Crystal; Symmetry; System; Method; Remark; Result; observed
La2AuO2; I4/mmm; on the lattice of Y2AuO2; OFR2; -; density of states within about 0.2 eV of the Fermi level 0.329 states/eV per atom; -
CuAl7; P4/mmm; on the lattice of AgAl7; BEEF-vdW; doubtful; density of states within about 0.2 eV of the Fermi level 0.378 states/eV per atom; -
ZrIr2Pt; P4/mmm; -; DFT-HSE06; -; "density of states within about 0.2 eV of the Fermi level 0.307 states/eV per atom; mean Fermi velocity 7.610 10⁵ m/s; shear modulus (Hill average) 179.2 GPa; Young's modulus (Hill average) 445.0 GPa; elastic constant C11 479.5 GPa; elastic constant C12 175.7 GPa"; -
HfPd2; I4/mmm; -; DFT (LDA); -; "density of states within about 0.2 eV of the Fermi level 0.621 states/eV per atom; mean Fermi velocity 4.100 10⁵ m/s"; -
Cu3Au-type MnPt3; -; +1% (111) biaxial strain; LDA (VWN); -; "density of states within about 0.2 eV of the Fermi level 0.880 states/eV per atom; mean Fermi velocity 3.800 10⁵ m/s; spin polarisation near the Fermi level 28.87 %; largest spin moment on one atom 3.722 μB"; unstrained MnPt3 (Pm-3m): ordered moment = 3.72 μB (for Mn, Mn site, incompletely ordered alloy, polarized neutron diffraction)
CaCu2AgZn2; P-3m1; -; HSE03; -; "density of states within about 0.2 eV of the Fermi level 0.316 states/eV per atom; shear modulus (Hill average) 32.00 GPa; Young's modulus (Hill average) 81.35 GPa; elastic constant C11 130.6 GPa; elastic constant C12 48.22 GPa; elastic constant C13 33.75 GPa"; -
Au2MgZn; P4/mmm; -; PBEsol+SOC; -; density of states within about 0.2 eV of the Fermi level 0.248 states/eV per atom; -
CeAu2Cd; Fm-3m; -; PBEsol+SOC; doubtful: the average over energy may be far from the value at the Fermi level itself, and can even change the other way; density of states within about 0.2 eV of the Fermi level 2.005 states/eV per atom; -